Simulation summary

Formula & Symmetry & Method & Theoretical lowest direct bandgap [eV] \\
\hline
calcite-type AlBO$_3$ & - & DFT (LDA) & 5.906 \\
Ba2BiSbO6 & R-3 & AM05 & 2.707 \\